DFT results

AM05 run on tetragonal SnSi₂Ge₃ (I4̄m2) finished: formation energy from the elements = 0.06 eV/atom
MACE-MPA-0 (machine-learned potential) run on orthorhombic HfZrTi₂O₈ (Pmmm) finished: formation energy from the elements = -3.34 eV/atom
r2SCAN+D3(BJ)-ATM run on orthorhombic Zr₄HfO₁₀ (Immm) finished: formation energy from the elements = -3.73 eV/atom
DFT (PBE) run on tetragonal NiGaAl₂ (P4₂/mnm) finished: formation energy from the elements = -0.29 eV/atom
revPBE run on CoZnTe2 (P-4m2) (remark: doubtful: it includes the strain energy of another functional's geometry) finished: formation energy from the elements = -0.12 eV/atom
rev-vdW-DF2 run on trigonal Pt₄SSeTe₆ (P3m1) finished: formation energy from the elements = -0.03 eV/atom
MACE-MPA-0 (machine-learned potential) run on orthorhombic FePdB (Ima2) finished: formation energy from the elements = -0.07 eV/atom
PBE+D3(BJ) run on Cs2Zn3N2Te (P6/mmm) (remark: doubtful: it includes the strain energy of another functional's geometry) finished: formation energy from the elements = -0.10 eV/atom
PET-OMAD-S (machine-learned potential) run on Mo₃WS₄Se₄, 2D slab finished: formation energy from the elements = -0.81 eV/atom
SevenNet-l3i5 (machine-learned potential) run on α-AlPO₄ finished: formation energy from the elements = -2.66 eV/atom [lab value: formation enthalpy = -1734 kJ/mol (hexagonal, 298.15 K)]
MS2 run on orthorhombic WMoCSi (Pmm2) (remark: doubtful: it includes the strain energy of another functional's geometry) finished: formation energy from the elements = 0.16 eV/atom
PET-OMat-S (machine-learned potential) run on cubic NaPb (Pm3̄m) finished: formation energy from the elements = -0.14 eV/atom [lab value: NaPb (I41/acd): formation enthalpy = -45.9 kJ/mol, or -0.238 eV/atom (298 K)]